Calculations on one impact of a neutral 50 eV Ar atom on clean TiN(100) (incident at 75° from the normal, on a line that passes 1.63 Å from N at the top and 1.45 Å from Ti 0.2 Å below the top, slab at 0 K, depths below the host's highest atom, negative above it) with r²SCAN molecular dynamics (remark: one trajectory, not a mean) yield a PE gain (t = 26 fs) of -0.03 eV, a PE gain (t = 30.2 fs) of -0.01 eV, a PE gain (t = 59.7 fs) of 3.47 eV, a PE gain (t = 60.5 fs) of 3.57 eV, a PE gain (t = 86.1 fs) of 2.25 eV and a PE gain (t = 121.4 fs) of 2.32 eV. Calculations on Ca on Ga's site next to a vacancy of Ga in wurtzite GaN (P63mc) (net spin 1 μB at charge +1 and 0 μB at charge 0) with DD-r²SCAN (remark: the same atoms are lower as another defect) yield a generalised configuration coordinate offset ΔQ between the +1 and 0 charge states of 2.11 amu^½ Å and a largest atom displacement on changing charge state, +1/0 of 0.16 Å.